DFT results

trigonal Fe₂CuKCl₈ (space group P3̄, no. 147)
functional: r²SCAN+U+rVV10
net magnetization: 0.00 Bohr magnetons per atom

Ba3InHf2O9 (space group P-3m1)
functional: DFT-r2SCAN
net magnetization: 0.07 Bohr magnetons per atom

orthorhombic Co₅Fe₂Hf₂ (space group Fmmm, no. 69)
functional: DFT-r2SCAN
net magnetization: 1.27 Bohr magnetons per atom

LaEu2Pt3Pb3 (space group Amm2)
functional: DFT-r2SCAN
net magnetization: 0.00 Bohr magnetons per atom

Fe5B2As (space group I4/mcm)
functional: DFT-r2SCAN
net magnetization: 0.00 Bohr magnetons per atom

orthorhombic BeZr (space group Cmcm, no. 63)
functional: DFT-r2SCAN
net magnetization: 0.00 Bohr magnetons per atom

rhombohedral Mn₃LiBr₈ (space group R3̄m, no. 166)
functional: r²SCAN+U+rVV10
net magnetization: 1.17 Bohr magnetons per atom

cubic Ni₆MgY₁₂ (space group Im3̄, no. 204)
functional: DFT-r2SCAN
net magnetization: 0.09 Bohr magnetons per atom

juangodoyite Na₂CuC₂O₆
functional: r²SCAN+U
net magnetization: 0.09 Bohr magnetons per atom

triclinic Au₃Pd₆Ni₂ (space group P1̄, no. 2)
functional: DFT-r2SCAN
net magnetization: 0.28 Bohr magnetons per atom

monoclinic GaFe₄V (space group C2/m, no. 12)
functional: DFT-r2SCAN
net magnetization: 1.34 Bohr magnetons per atom

rhombohedral Fe₉ScY₂ (space group R3̄m, no. 166)
functional: DFT-r2SCAN
net magnetization: 1.61 Bohr magnetons per atom

orthorhombic Fe₂SiP (space group Pmc2₁, no. 26)
functional: DFT-r2SCAN
net magnetization: 0.00 Bohr magnetons per atom

tetragonal Pd₆VSb (space group P4/mmm, no. 123)
functional: DFT-r2SCAN
net magnetization: 0.00 Bohr magnetons per atom

tetragonal GdLaO₂I₂ (space group P4mm, no. 99)
functional: r²SCAN+rVV10
net magnetization: 0.00 Bohr magnetons per atom

hexagonal In₂CuLa₆ (space group P6̄2m, no. 189)
functional: DFT-r2SCAN
net magnetization: 0.00 Bohr magnetons per atom